crystal	symmetry	case	functional	remark	top zone-centre optical mode [1/cm]
mercurous fluoride	I4/mmm	under 1 GPa pressure	HSE06+D3	without LO-TO splitting	352
ZrSc5AlAs2	Amm2	-	PET-MAD-S 1.6 (machine-learned potential)	without LO-TO splitting	377
BaScGeF	P4/nmm	-	DFT-PBEsol	without LO-TO splitting	250
hcp Cu	P63/mmc	-	DFT-PBEsol	without LO-TO splitting	261